Computed values

- m-hafnium oxide, Hf-site P (P_Hf), N↑ − N↓ equivalent to 0 μB at q = +1 and 1 μB at q = 0, higher-lying local minimum at q = +1: r²SCAN (remark: one charge is never the lowest (negative U); the carrier changes its orbital on the way; one vibration describes it poorly; the host also self-traps holes; such barriers missed their lab check, and real ones can be far lower) classical capture barrier from the configuration-coordinate curves (hole capture at charge 0) 0.00 eV